Q: What does rev-vdW-DF2//r²SCAN+rVV10 give for the reaction AlMe2(OiPr) → AlMe(OiPr)* + Me* (dissociative adsorption) on clean Ru(0001) (slab model with a 1.01 nm² lateral cell) (remark: not checked against measurements)?
A: The ΔE$_{rxn}$ from the separated reactants to the product is -2.41 eV and the reaction energy ΔE, separated reactants → product, at the most favorable site found is -2.72 eV.

Q: What does RPBE//r²SCAN+rVV10 give for the reaction HBpin → C6H12BO2* + H* (by C-H scission; HBpin = pinacolborane) on bare Mo(110) (1.12 nm² cell) (remark: not checked against measurements)?
A: The ΔE$_r$ for forming the adsorbed products from the non-interacting reactants, with the surface annealed is -0.43 eV.